Calculated properties

Within MACE-MPA-0 (machine-learned potential), monoclinic WTa3N4 in C2, monoclinic is found to have a heat of formation of -0.80 eV/atom.
A cadmium substitutional on boron in tetragonal NaBTiO4 in I-4, tetragonal (1-in-5 replacement) was studied in HSE06 (remark: doubtful: it includes the strain energy of another functional's geometry), where its energy of substitution equals 7.35 eV.